Task: estimate the r2SCAN result for monoclinic La3O2Se2 (space group C2/m).
Answer: avg. Bader vol. (La) 21.8 Å³, avg. Bader vol. (O) 14.7 Å³ and avg. Bader vol. (Se) 33.5 Å³

Q: What does r2SCAN give for Fe2AlSi (space group Fm-3m)?
A: The heat of formation is -0.25 eV per atom.